Simulation summary

Crystal & System & Theory & Remark & Result \\
\hline
PF$_{3}$ adsorbed on Co/Si-terminated CoSi$_{2}$(110) & surface cell area 1.21 nm² & RPBE//rev-vdW-DF2 & not checked against measurements; at best metastable in rev-vdW-DF2; a forced packing, past saturation & mean adsorption energy per adsorbate at 6.6 per nm² (negative values mean binding) 0.30 eV \\
layer of adsorbed NO on aluminum-terminated RuAl (100) & surface cell area 1.07 nm² & optB88-vdW//rev-vdW-DF2 & not checked against measurements; the surface itself rearranges; at best metastable in rev-vdW-DF2; the program warned about an electronic state & mean adsorption energy per adsorbate at 12.1 per nm² (negative values mean binding) -2.50 eV \\
CH$_{3}$ adlayer on the Si-terminated IrSi(011) surface (axes b < a < c) & surface cell area 1.57 nm² & optB88-vdW//rev-vdW-DF2 & not checked against measurements & mean adsorption energy per adsorbate at 0.6 per nm² (negative values mean binding) -2.66 eV; mean adsorption energy per adsorbate at 2.5 per nm² (negative values mean binding) -2.68 eV; mean adsorption energy per adsorbate at 5.1 per nm² (negative values mean binding) -2.66 eV; mean adsorption energy per adsorbate at 6.4 per nm² (negative values mean binding) -2.49 eV; mean adsorption energy per adsorbate at 7.6 per nm² (negative values mean binding) -2.35 eV; mean adsorption energy per adsorbate at 8.9 per nm² (negative values mean binding) -2.22 eV \\
an adlayer of CO on Al/Co-terminated CoAl(110) & 0.91 nm² cell & r2SCAN+rVV10//rev-vdW-DF2 & not checked against measurements; at best metastable in rev-vdW-DF2; a forced packing, past saturation; the slab's lower magnetic state isn't used & mean adsorption energy per adsorbate at 15.4 per nm² (negative values mean binding) -1.17 eV \\
NH$_{3}$(ads) layer on TiSi$_{2}$(131) (C54 phase, Si/Ti-term., a < b < c) & surface cell area 1.11 nm² & optB88-vdW//rev-vdW-DF2 & not checked against measurements & mean adsorption energy per adsorbate at 0.9 per nm² (negative values mean binding) -1.47 eV; mean adsorption energy per adsorbate at 3.6 per nm² (negative values mean binding) -1.12 eV; mean adsorption energy per adsorbate at 5.4 per nm² (negative values mean binding) -0.87 eV; mean adsorption energy per adsorbate at 6.3 per nm² (negative values mean binding) -0.78 eV \\
CH$_{2}$CHCHCH$_{2}$ overlayer on Ru(0001) & surface cell area 1.02 nm² & r2SCAN+rVV10//rev-vdW-DF2 & - & mean adsorption energy per adsorbate at 1.0 per nm² (negative values mean binding) -2.90 eV; mean adsorption energy per adsorbate at 2.0 per nm² (negative values mean binding) -2.78 eV; mean adsorption energy per adsorbate at 2.9 per nm² (negative values mean binding) -2.65 eV; mean adsorption energy per adsorbate at 3.9 per nm² (negative values mean binding) -2.22 eV \\
AlF overlayer on W(110) & surface cell area 1.14 nm² & r2SCAN+rVV10//rev-vdW-DF2 & not checked against measurements & mean adsorption energy per adsorbate at 14.1 per nm² (negative values mean binding) -3.55 eV \\
C$_{2}$H$_{4}$ overlayer on Rh(211) & surface cell area 1.07 nm² & RPBE//rev-vdW-DF2 & - & mean adsorption energy per adsorbate at 6.6 per nm² (negative values mean binding) -0.10 eV \\
AlCl overlayer on Ni(111) & surface cell area 0.85 nm² & rev-vdW-DF2 & not checked against measurements & mean adsorption energy per adsorbate at 9.4 per nm² (negative values mean binding) -3.03 eV; mean adsorption energy per adsorbate at 10.6 per nm² (negative values mean binding) -2.83 eV \\
adlayer of vtms on Cu(111) & 0.9 nm² cell, vtms: vinyltrimethylsilane, SiC5H12 & r2SCAN+rVV10//rev-vdW-DF2 & not checked against measurements; at best metastable in rev-vdW-DF2 & mean adsorption energy per adsorbate at 3.3 per nm² (negative values mean binding) -0.63 eV \\
an adlayer of AlF on Al/Rh-terminated RhAl(110) & 1.01 nm² cell & RPBE//rev-vdW-DF2 & not checked against measurements; the surface itself rearranges; at best metastable in rev-vdW-DF2 & mean adsorption energy per adsorbate at 13.8 per nm² (negative values mean binding) -1.68 eV \\
an adlayer of NO on Al-terminated θ-CuAl2(001) & 1.46 nm² cell & optB88-vdW//rev-vdW-DF2 & not checked against measurements; lies above a mixture of thinner and denser layers in rev-vdW-DF2 & mean adsorption energy per adsorbate at 2.7 per nm² (negative values mean binding) -3.47 eV \\